## pristine MgO(100), etch step *Mg + *OH + HCl(g) → *Mg-Cl + H2O(g) (HCl turning OH into H2O; once the site has reacted with 1 HCl), in-plane cell area of 1.41 nm²
r²SCAN+rVV10 results
remark: not checked against measurements
barrier height ΔE‡ above the adsorbed pre-reaction complex: 1.05 eV
TS energy relative to isolated reactants: 0.28 eV
overall reaction barrier, taken as the greatest climb from any state to a later one on the energy profile including desorption: 1.35 eV

## aqueous Si–N bond hydrolysis in the silicon nitride model cluster Si(NH2)3-NHSiH3 with assistance from H2PO4⁻, 3 additional explicit H₂O, etchant at 1 mol L⁻¹, associative reaction path
r²SCAN-D4/SMD//B3LYP-D4 results
remark: this method missed its lab check; the change with temperature is unreliable; another path, with a much lower barrier, may be taken instead; ωB97M-V's Si-N barriers are far below those from measured etch rates
per-bond log10 TST rate (rate in s⁻¹) for 1 M etchant at T = 80 °C: 7.1
per-bond log10 TST rate (rate in s⁻¹) for 1 M etchant at T = 160 °C: 6.4

## chlorinated m-HfO2(-111) (2.3 terminal Cl/nm², 6.9 bridging Cl/nm²), (dimethylamino)trimethylsilane adsorbed, supercell area of 1.31 nm²
HSE06-D3(BJ)//r²SCAN+rVV10 results
remark: not checked against measurements; includes the strain of a crowded layer
adsorption energy for molecular (undissociated) adsorption, negative if favorable: -0.63 eV

## a-In–Ga–Zn–O with cation ratio In:Ga:Zn = 2:3:1, Ga atom (bonded to 4 O; 2.72 Å from the defect) at interstitial H (charge +1; as a hydroxyl; nearest metals Ga at 2.6 Å, In at 2.6 Å, Ga at 2.7 Å, In at 2.8 Å and In at 3.0 Å)
r2SCAN results
remark: not checked against measurements; a learned potential made the glass; without the cell's charged background, about 0.2 eV higher per unit of positive charge; with the core hole its sign may differ
initial-state ΔBE(Ga 1s) vs. the Ga mean in the defect-free film: -0.01 eV
initial-state Ga 1s core-level binding energy shift relative to the same atom in the defect-free structure: 0.01 eV

## wurtzite GaN (P63mc), interstitial Ti, charge +2, spin 1, about C3v symmetry
PBEsol on HSE06 geometries results
total net spin on gallium atoms: 0.26 electrons
total net spin on nitrogen atoms: 0.44 electrons
total net spin on titanium atoms: 1.30 electrons

## ruthenium monosilicide (RuSi) (#221), H_i defect
LAK + defect scattering theory results
remark: not checked against measurements; may not be converged with the cell's size
residual resistivity per atomic percent in the dilute limit: 1.60 μΩ cm per at.%

## LiIr (#187), monocrystalline with (10-11) top facet, current flow along [-12-10], zero surface specularity
r²SCAN + a Boltzmann size-effect model results
remark: not checked against measurements; its bulk resistivity comes from a calculation that missed its lab check
resistivity of a 5 nm wide square wire at 295 K: 11.7 micro-ohm cm
resistivity of a 10 nm wide square wire at 295 K: 9.39 micro-ohm cm
resistivity of a 20 nm wide square wire at 295 K: 7.98 micro-ohm cm

## the gas-phase dissociative ionization e⁻ + SrBr2 → SrBr⁺ + Br + 2 e⁻
CCSD(T)//ωB97X-D3(BJ) results
remark: not checked against measurements
Eth (thermochemical, 0 K): 9.91 eV

## gaseous AsPhCl2⁺, doublet, cation of: dichloro(phenyl)arsine
ωB97X-D3(BJ) results
stockholder (Hirshfeld) charge on As: 0.52 e
Hirshfeld charge on the phenyl ligand: 0.35 e
net charge on each Cl atom from Hirshfeld population analysis: 0.07 e
spin population (Hirshfeld) of the arsenic atom: 0.47
Hirshfeld spin population on the phenyl ligand: 0.26
unpaired spin population on each chlorine from Hirshfeld analysis: 0.13

## unsupported 2-cation-layer Hf0.5Zr0.5O2 (001) slab cleaved from the centrosymmetric orthorhombic Pbcn phase, indices based on a 5.0 × 5.7 × 5.2 Å unit cell, layered Hf/Zr ordering, bare surfaces
HSE06 on r²SCAN+rVV10 geometries results
remark: not checked against measurements
relative energy of the parent bulk polymorph, referenced to bulk monoclinic P21/c: 84.5 meV per cation

## a-InGaZnO4 (cooling rate 3 K/ps), Zn atom (bonded to 5 O; 3.56 Å from the defect) at an O vacancy holding one H (charge -1; as H on metal; the missing O was bonded to 2 In, 1 Ga and 1 Zn; nearest metals Zn at 1.7 Å, Ga at 1.7 Å, In at 2.0 Å, In at 2.3 Å and Zn at 3.2 Å)
r2SCAN results
remark: such values missed their lab check; a learned potential made the glass; it may ionize in a larger cell; metals trap two of the electrons, and in HSE06 such forms are almost never as stable as charge +1
⁶⁷Zn quadrupolar coupling constant C_Q: 13.2 MHz
EFG tensor asymmetry: 0.89

## loss of H⁺ from [Ru(C2H6O7P2)(H2O)4]⁺ to give [Ru(C2H5O7P2)(H2O)4] in water, ligand, in any protonation state: 1-hydroxyethane-1,1-diphosphonate
r²SCAN-D4/SMD//B3LYP-D4 with no outer waters and a literature proton hydration energy results
remark: the same calculation in ωB97M-V/SMD missed its lab check; the method's mean absolute error on like measurements is 4.0 log units
acid dissociation exponent at 25 °C: -0.4

## hexagonal wurtzite AlN with compensating cation and N vacancies at sublattice site fractions of 4.17% and 4.17% respectively, no external stress, supercell composition Al46N46
r2SCAN results
longitudinal acoustic velocity along c (open circuit): 10.36 km s⁻¹

## cubic boron arsenide (#216), Ta_i defect
r²SCAN with HSE06 band edges results
remark: a lower state may be missing
lowest thermodynamically stable charge state: -1 e

## the gas-phase dissociative electron attachment e⁻ + ZrCl2(NMe2) → ZrCl(NMe2) + Cl⁻
B2GP-PLYP-D3(BJ)//ωB97X-D3(BJ) results
remark: not checked against measurements; a ground state's spin is unsure
Eth (thermochemical, 0 K): 1.98 eV

## otherwise H-saturated Si(110), reaction SiHCl3(g) → SiCl3* + H* (dissociative adsorption) at two bonded surface atoms (bare Si and bare Si), surface supercell of 1.25 nm²
HSE06-D3(BJ)//r²SCAN+rVV10 results
remark: r2SCAN+rVV10 missed its lab check on barriers
ΔE‡ (from the adsorbed state): 0.57 eV
ETS relative to separated reactants: 0.01 eV
reverse barrier: 2.44 eV
overall kinetic barrier (largest cumulative energy climb between any state and a later one): 0.57 eV